crystal & space group & functional & remark & calculated band gap [eV] & experimental value \\
\hline
monoclinic SrPrInSnO$_6$ & #7 & HSE06 & 4f levels left out & 4.1 & - \\
tetragonal Mn$_4$SiSe$_2$ & #139 & r2SCAN & - & 0.8 & - \\
rhombohedral YSc$_3$O$_6$ & #146 & r2SCAN & - & 4.9 & - \\
trigonal GdAlO$_2$ & #147 & r2SCAN & - & 0.0 & - \\
wadeite-type K$_2$TiSi$_3$O$_9$ & - & HSE06 & - & 5.2 & - \\
rhombohedral InGaGe$_2$Te & #160 & r²SCAN+rVV10 & - & 0.0 & - \\
Sr2YCoO5 & P21/c & r²SCAN+U & - & 1.9 & - \\
triclinic ZnCO$_3$·5H$_2$O & #1 & HSE06 & - & 6.2 & - \\
orthorhombic Be$_7$Si$_2$O$_{11}$ & #21 & HSE06 & - & 8.2 & - \\
tetragonal K$_5$AgO$_2$S & #123 & HSE06 & - & 2.9 & - \\
BaV2Sb2 & P4/mbm & r2SCAN & - & 0.0 & - \\
monoclinic ZrSe$_2$S & #11 & HSE06 & - & 1.3 & - \\
triclinic SrCuF$_6$ & #2 & r2SCAN & - & 0.3 & - \\
monoclinic CdGaAsO & #3 & r²SCAN+rVV10 & - & 0.0 & - \\
A15 Nb$_3$Ir & - & r2SCAN & - & 0.0 & band gap 0 eV (A15, a metal, no gap) \\
defect chalcopyrite cadmium gallium telluride & - & DD-RSH-CAM with spin-orbit coupling & - & 1.9 & - \\
tetragonal Cr$_4$Co$_{11}$H$_{15}$ & #87 & r2SCAN & - & 0.0 & - \\
monoclinic Mg$_3$VO$_4$ & #13 & HSE06 & - & 3.4 & - \\
monoclinic In$_5$W$_8$O$_{20}$ & #14 & r2SCAN & - & 0.0 & - \\
orthorhombic ZrSnSiO$_6$ & #53 & r²SCAN+rVV10 & - & 3.4 & - \\
trigonal Sc$_7$As$_3$S$_6$ & #162 & r²SCAN+rVV10 & - & 0.0 & - \\
orthorhombic Mo$_3$Ge$_2$ & #62 & r2SCAN & - & 0.0 & - \\
tetragonal MgNb$_2$B$_2$ & #127 & r2SCAN & - & 0.0 & - \\
orthorhombic BiFe$_2$TaO$_8$ & #44 & r²SCAN+U & - & 1.1 & - \\